Computed values

## Zr<sub>2</sub>Hf<sub>3</sub>N<sub>4</sub> (31-2) (space group C2/m)
r2SCAN results
surface energy: 1.63 J/m2

## TiZrN<sub>2</sub> (10-10) (space group P6<sub>3</sub>/mmc)
r2SCAN results
surface energy: 1.88 J/m2

## Co<sub>8</sub>V<sub>5</sub>Ti<sub>3</sub>Li<sub>3</sub>Si<sub>8</sub> (010) (space group Pmm2), no spin
r2SCAN results
remark: may be polar
surface energy: 2.45 J/m2

## In14CrGe6S28 (space group P-1), (001) surface
r2SCAN results
surface energy: 0.24 J/m2